crystal; space group; system; theory; remark; Franck–Condon relaxation energy in charge state +1 after a vertical transition from charge state 0 [eV]
beta-Si3N4; P63/m; Cd on Si's site, net spin 1 μB at charge +1 and 2 μB at charge 0; r2SCAN meta-GGA; "the spin is unsure; a lower electronic state was found; one charge would lose its carrier to a band; from an extrapolated curve; such values missed their lab check"; 5.63